We ran DFT (PBEsol) on ordered Ga0.5Al0.5N (Ima2, #46) and found that its energy relative to the R3m order is -1.412 meV/atom.
We ran DFT-LDA on AsBC2 (Pmm2, #25) and found that its lowest optical phonon at the zone centre (negative if imaginary) is 358.8 cm⁻¹.
We ran r2SCAN meta-GGA on AlGaMgO4 (R3m, #160) (at 3 GPa) and found that its volume is 10.1 Å³/atom.
When GeN2OSi (Cm, #8) (+1% uniaxial strain along [010]) is calculated with HSE06@PBE, the calculated smallest direct gap is 4.857 eV.
When NiRb2Te2 (Immm, #71) (+4.5% shear strain between [100] and [010]) is calculated with HSEsol, the calculated band gap is 1.28 eV.
When AgCr2Ga3O8 (Pmna, #53) is calculated with r2SCAN meta-GGA, the largest spin moment on one atom is 2.920 μB.
When ordered Mg0.5Zn0.5F2 (Cmmm, #65) is calculated with B3LYP, the calculated band gap is 7.45 eV.
We ran DFT (PBE) on cubic Ba2BiO6Ta (+1% uniaxial strain along [111]) and found that its energy relative to the unstrained cell is 0.473 meV/atom and its uniaxial stress, positive in tension is 0.877 GPa.